Calculated properties

## orthorhombic K4Li2AsP [Amm2, no. 38], biaxial ε∥ = +1.5%, (001) plane
PET-OMAD-S+D3(BJ) (machine-learned potential) results
strain energy: 1.668 meV atom⁻¹
⟨σ∥⟩ (tension positive): 0.626 GPa

## trigonal Zr2SSe3 [P3m1, no. 156]
PBE+D3(BJ) results
calculated density: 5.265 g/cc
average nearest-neighbor distance ⟨dNN⟩: 2.642 angstrom
cell length a: 3.714 angstrom
c-axis length: 11.92 angstrom
average nearest-neighbor distance at the 6-coordinate Zr site: 2.654 angstrom

## monoclinic Ir3Te5Se [Cm, no. 8], biaxial ε∥ = +1.6%, (010) plane
DFT-PBE results
maximum first-shell bond length around iridium: 2.772 angstrom
relative change in the (010) interplanar spacing: -1.000 %

## monoclinic Ga5AlAs6 (gallium aluminum arsenide) [Cm, no. 8], biaxial ε∥ = +0.5%, (001) plane
CHGNet 0.3.0 (machine-learned potential) results
average volume per atom: 24 Å³ per atom

## trigonal HfSiC2 [P3m1, no. 156], shear strain of +0.75% between the [1-100] and [0001] directions
DFT-PBE results
remark: doubtful
average high-frequency dielectric constant: 11.30
static refractive index n(0) averaged over directions: 3.362

## orthorhombic W5Ge3Si7 [Fmm2, no. 42], +2.25% biaxial (001) strain at constant perpendicular cell length
SCAN results
density of states within about 0.4 eV of the Fermi energy: 0.142 states/eV per atom

## GaAlAs2 [P3m1]
DFT (LDA) results
Hill shear modulus: 41.45 GPa
polycrystalline Young's modulus (Hill): 105.2 GPa
second-order elastic constant C11: 137.4 GPa
second-order elastic constant C12: 51.98 GPa
second-order elastic constant C13: 36.59 GPa

## Na3CrCo2O6 [C2/m]
PBE+U results
average volume per atom: 10 Å³ per atom